Formula	Space group	System	Theory	Remark	Result
P at the Σ5 (210)[001] symmetric tilt grain boundary in fcc Cu	-	one solute atom per 0.86 nm²	DFT (PBEsol)	the same calculation in r2SCAN missed its lab check	segregation energy at the preferred site with respect to the substitutional position in bulk Cu (negative = exothermic) -0.86 eV
cubic BAs	F-43m	Ti on B's site, neutral, 1 unpaired electron, Ti relaxed off the site, like an interstitial beside a vacancy	HSE06 (partly with r2SCAN force constants) + T-matrix and Boltzmann transport	the same calculation in r2SCAN missed its lab check; leaves out scattering by the defect's spin or reorientation; rough, as its electronic state depends on the k-points	n_defect for a 10% reduction in κL at room temperature 1.8e+17 per cm³; n_defect for a 50% reduction in κL at room temperature 1.8e+18 per cm³
low-k organosilicate glass (SiCOH) with a 2:3 CH3:Si ratio (Si₂₇C₁₈O₄₅H₅₄ supercell)	-	reaction Si-CH3 + HBr → Si-Br + CH4 of one molecule with one Si-CH3 bond, scission of one 1.83 Å bond chosen for its low-lying transition state, with 3 O and 1 C around the attacked silicon and 3 H and 1 Si around the leaving carbon, whose other bonds lie 110°, 110° and 113° from it	r2SCAN+rVV10	barely checked against measurements; the glass is a bond-switching model; probably about 0.2 eV too low, to judge by coupled cluster on molecules	energy of the activated complex relative to the free gas and the bare glass 1.18 eV; energy barrier relative to the most stable pre-reaction complex at the bond 1.53 eV
PH_ads → H_ads + P_ads on tetragonal-phase MoSi₂(112), Si-terminated	-	-	optB88-vdW//rev-vdW-DF2	the same calculation in rev-vdW-DF2 missed its lab check; the surface itself rearranges; the barrier may be too low, as DFT didn't follow the whole path	transition-state energy relative to the adsorbed reactant 0.23 eV
a-InGaZnO (In:Ga:Zn = 2:1:2)	-	Zn atom (bonded to 4 O; 3.46 Å from the defect) at interstitial H (charge -1; as H on metal; nearest metals In at 1.9 Å, In at 2.0 Å, Zn at 3.1 Å, Zn at 3.2 Å and In at 3.3 Å)	LAK on r2SCAN geometries	such values missed their lab check; a learned potential made the glass; the structure isn't a minimum in HSE06; usually not the lowest form at this charge	⁶⁷Zn C_Q -24.0 MHz
c-Si	-	complex of a substitutional B impurity and a substitutional Au impurity (B_{Si}–Au_{Si}), charge +1, spin 1/2, about C3v symmetry, nucleus: Si with 4 Si at 2.35 to 2.36 Å, 5.74 Å from the atom with the most spin, mean of 3 alike	hybrid DFT (HSE06)	sensitive to the k-mesh; the isotropic part lacks core polarization	²⁹Si isotropic hyperfine coupling constant -5.49 MHz; axial component b of the ²⁹Si hyperfine tensor (A∥ = a + 2b) -1.63 MHz
amorphous HfO2 with 6.7 OH per nm²	-	C atom (bonded to H and 2 N; C-N 1.33 to 1.34 Å) of intact adsorbed 1,2,4-triazole, coverage 0.84 per nm²	r2SCAN ΔSCF on r2SCAN+rVV10 geometries	not checked against measurements; one small patch, and a learned potential made the glass; less sure, as electrons probably drifted into a level that the hole pulls down	core-level C 1s binding-energy shift (relative to C bonded to H and 2 N in gaseous triazole, 1.32 and 1.34 Å from its heavy neighbours) -0.98 eV; final-state (screening) part of the C 1s shift (relative to C bonded to H and 2 N in gaseous triazole, 1.32 and 1.34 Å from its heavy neighbours) -1.43 eV
non-crystalline InGaZnO₄	-	O atom (bonded to 3 In and 1 Zn; 3.51 Å from the defect) at an O vacancy (charge 0; the missing O was bonded to 2 In and 1 Zn; nearest metals In at 1.8 Å, In at 1.8 Å, Zn at 2.9 Å, Zn at 3.4 Å and Ga at 3.6 Å)	DFT (r2SCAN)	such values missed their lab check; a learned potential made the glass	¹⁷O quadrupole coupling C_Q (eQV_zz/h) 1.11 MHz; asymmetry parameter η of the electric field gradient tensor 0.40
Ni(cyclo[C(CHCH3)CHCHCHCH])(EtCp) adsorbed on Si-terminated NiSi2(111)	-	-	rev-vdW-DF2	-	shortest Ni-Si distance (adsorbate Ni, surface Si) 2.24 Å; shortest C-Si distance (adsorbate C, surface Si) 2.00 Å; r_max(C–C), adsorbate-internal bonds 1.53 Å; longest Ni-C bond length in the adsorbate 2.16 Å; intra-adsorbate Ni–H bond length 1.70 Å
gas-phase electron-impact dissociative ionization Au(PH₃) + e⁻ → Au⁺ + PH₃ + 2e⁻	-	-	B2GP-PLYP-D3(BJ)//ωB97X-D3(BJ)	not checked against measurements	thermochemical threshold at 0 K 10.15 eV
amorphous Si₃N₄ surface with 4.3 NH₂ nm⁻² and 4.3 NH nm⁻²	-	reaction C2H5S2* + H* → ethanedithiol at a full inhibitor layer of 1,2-ethanedithiol (bound by ethanedithiol + NH2* → C2H5S2* + NH3; 3.4 per nm²), in-plane cell area 1.16 nm²	r2SCAN+rVV10	one patch of a glass that a learned potential made; the reference surface relaxed to a lower form; the slab has a lower form	Bader partial charge on the reacting Si atom in the transition-state structure 3.09 e; Bader partial charge on the reacting N atom in the transition-state structure -2.24 e; Bader partial charge on the reacting H atom in the transition-state structure 0.27 e; Bader partial charge on the reacting S atom in the transition-state structure -0.46 e
HfSiO₄	No. 141	P-for-Si substitution (P_{Si}), spin state with total moment 1 μB for defect charge -2 and 0 μB for defect charge -3	DFT (r2SCAN)	one charge is never the lowest (negative U); it has rearranged away from the named sites; one vibration describes it poorly; such values missed their lab check	dimensionless Huang–Rhys coupling constant S for the defect relaxing in charge state -2 from its charge -3 geometry 44; effective vibrational energy ħΩ of the charge -2 state along the -2/-3 configuration coordinate 43 meV; dimensionless Huang–Rhys coupling constant S for the defect relaxing in charge state -3 from its charge -2 geometry 48; effective vibrational energy ħΩ of the charge -3 state along the -2/-3 configuration coordinate 33 meV; 0 K emission peak width (FWHM) for capture of a VBM hole by the -3 charge state 0.46 eV
rhombohedral LaAlO₃	No. 167	vacancy on the Al sublattice (V_{Al}), charge -3, atom: O with 1 Al at 1.81 Å and 4 La at 2.39 to 2.73 Å, 2.1 Å from the defect	HSE06 ΔSCF on r2SCAN geometries	such values missed their lab check	O 1s core-electron binding energy shift (ΔCEBE) relative to the pristine lattice -1.21 eV
Ru(0001), with a quarter layer of O in hcp hollows (2×2)	-	surface Ru atom (bonded to O and 9 Ru, and to C of the adsorbate; 1.0 Å below the adsorbate-free surface's top heavy atom) beside intact adsorbed AlMe3, coverage 0.99 per nm²	r2SCAN ΔSCF on r2SCAN+rVV10 geometries	its lab check passed, but had no case like this; partly dissociated, with a bond stretched by over 18%; at best metastable, as a reacted form is lower	Fermi-referenced Ru 3d5/2 XPS binding energy calibrated to a single measured peak 280.08 eV; Ru 3d5/2 binding energy shift relative to the substrate peak 0.09 eV; Ru 3d5/2 BE shift from the substrate line (initial-state part only) 0.06 eV; Ru 3d5/2 core-level shift from the substrate line (final-state part only) 0.03 eV
amorphous InZnO_x (In/Zn = 1/3)	-	O atom (bonded to 2 In and 2 Zn at 1.98 to 2.29 Å), defect-free, melt-quenched sample 4	DFT (r2SCAN)	such values missed their lab check; a learned potential made the glass	¹⁷O quadrupole coupling C_Q (eQV_zz/h) 3.01 MHz; asymmetry parameter η of the electric field gradient tensor 0.39
As₂Se₃	No. 12	P in an interstitial position (Pᵢ)	DD-RSH-CAM	this charge state isn't settled	P–Se nearest-neighbour bond length for charge +5 2.18 Å; P–Se nearest-neighbour bond length for charge +3 2.25 Å; P–Se nearest-neighbour bond length for charge -1 2.18 Å